Calculated properties

Within HSE06 on r2SCAN geometries, a Ga atom (bonded to 5 O; to 6 O without the defect; 2.01 Å from the defect) at an O vacancy (charge +2; the missing O was bonded to 2 In and 1 Ga; nearest metals Ga at 2.0 Å, In at 2.1 Å, In at 2.5 Å, In at 3.0 Å and In at 3.2 Å) in amorphous In-Ga-O with In:Ga = 1:2 (remark: such values missed their lab check; a learned potential made the glass; the sign means little, as η is near 1) is found to have a quadrupole coupling C_Q of ⁷¹Ga of -17.5 MHz.